First-principles data

According to r²SCAN+rVV10, a loss peak (mostly the O-H stretch of hydrogen-bonded OH bonded to Si) in the infrared difference spectrum (after less before, reacting groups only, field normal to the surface, 20 cm-1 line width) of the step O-H* + (O)2Hf(C5H5)(NMe2)* → (O)3Hf(C5H5)* + HNMe2 (earlier: HfCp(NMe2)3 binds at O-H and loses NMe2 as HNMe2, then the grafted group loses NMe2 as HNMe2 to another O-H) on amorphous SiO₂ with a surface OH density of 4.1 nm⁻² (A_cell = 1.5 nm²) (remark: such values missed their lab check in r2SCAN+rVV10; one small patch, and a learned potential made the glass; the product may have lower forms) has a harmonic wavenumber of 3601 cm-1.